{"compound": "Fr2NaFeCl6", "space_group": "Fm-3m", "method": "HSE06", "maximum atom-resolved spin moment [μ_B]": 4.198}
{"compound": "YbMgGe", "space_group": "Pnma, No. 62", "system": "neutral vacant Ge site, 24-atom host supercell", "method": "r2SCAN", "average outward displacement of the defect's nearest neighbors [Å]": 0.010, "maximum atomic displacement in the host lattice [Å]": 0.083}
{"compound": "InGaPSb", "space_group": "I212121", "system": "neutral Sb-on-P antisite, 32-atom cell, from the pure elements", "method": "LDA", "remark": "doubtful: it includes the strain energy of another functional's geometry", "defect formation enthalpy ΔHf [eV]": 0.3}
{"compound": "CuTa2O6", "space_group": "P-1, No. 2", "method": "PET-OMat-S (machine-learned potential)", "remark": "doubtful: the cells may differ in a second way, such as a distortion that only some of them made, so their differences needn't come from the stated change", "mean atomic volume [A^3/atom]": 13}
{"compound": "Ga3Al2As4Sb(010) surface", "space_group": "Cm, No. 8", "system": "thickness t = 4.1 Å", "method": "r2SCAN", "EA [eV]": 3.6}
{"compound": "CdZn2STe2", "space_group": "P3m1, No. 156", "system": "neutral vacant Cd site, 24 atoms per supercell, pure elements as reference", "method": "HSE06", "remark": "doubtful: it includes the strain energy of another functional's geometry", "defect formation enthalpy ΔHf [eV]": 3.9}
{"compound": "ordered GaP0.375As0.625", "space_group": "Cm, No. 8", "method": "r2SCAN", "calculated maximum gap around the Fermi energy [eV]": 1.408, "calculated gap between the highest occupied and lowest unoccupied levels [eV]": 1.408}
{"compound": "TaTiVSnS8", "space_group": "P2/m", "method": "LDA", "ΔEf [eV per atom]": -1.0}
{"compound": "AmSb", "space_group": "R-3m", "system": "Y substituting for Am, 1 in 14", "method": "PBEsol", "substitution energy [eV]": -0.7}
{"compound": "β-Ge3N4", "space_group": "P63/m", "method": "B3PW91", "calculated maximum gap around the Fermi energy [eV]": 4.026, "calculated gap between the highest occupied and lowest unoccupied levels [eV]": 4.026}
{"compound": "Mg3Y3RhCuZn", "space_group": "P3, No. 143", "method": "MGGAC", "density of states within about 0.4 eV of the Fermi energy [states/eV per atom]": 0.730}
{"compound": "Fe2Ir(100) surface", "space_group": "C2/m, No. 12", "system": "thickness t = 12.5 Å", "method": "r2SCAN", "γ_surf [J m⁻²]": 2.8}
{"compound": "MnCo4Ni4", "space_group": "I4/mmm, No. 139", "method": "r2SCAN", "remark": "without LO-TO splitting", "highest Γ-point phonon frequency [cm^-1]": 269}
{"compound": "Pd4CoCu3O8", "space_group": "R-3m, No. 166", "method": "PBEsol", "density of states within about 0.4 eV of the Fermi energy [states/eV per atom]": 0.726, "spin polarization near the Fermi level [%]": -2.61, "maximum atom-resolved spin moment [μ_B]": 0.185}
{"compound": "MoCo8(001) surface", "space_group": "I4/mmm, No. 139", "system": "thickness t = 3.5 Å", "method": "BEEF-vdW", "remark": "doubtful", "density of states within about 0.2 eV of the Fermi energy [states/eV per atom]": 1.266, "spin polarization near the Fermi level [%]": -37.53, "maximum atom-resolved spin moment [μ_B]": 1.522}
{"compound": "ZrGa2", "space_group": "Cmmm", "system": "(010) surface, 6.4 Å film", "method": "PBEsol", "γ_surf [J m⁻²]": 1.4}